Computed values

r2SCAN on HSE06 geometries run on aluminium nitride (AlN), nearest-neighbor Sc_Al–O_N pair, charge 0, spin 1/2, about C1 symmetry, nucleus: Al with 4 N at 1.87 to 1.90 Å, 5.28 Å from the atom with the most spin finished: ²⁷Al nuclear quadrupole coupling constant (NQCC) = 1.94 MHz, net unpaired spin inside the atomic Voronoi polyhedron = 0.011 electrons